Computed values

Within GGA-PBEsol, a neutral O vacancy defect (v_O) (site 1 of 5) in K₂NbO₆Ta (Pm, #6) (30-atom cell, from the pure elements) is found to have an energy of formation of 5.79 eV.
Within GGA-PBEsol, the (010) surface plane of Al₂N₅Sc₃ (Immm, #71) (8.8 Å film) is found to have a surface energy of 1.19 J/m^2.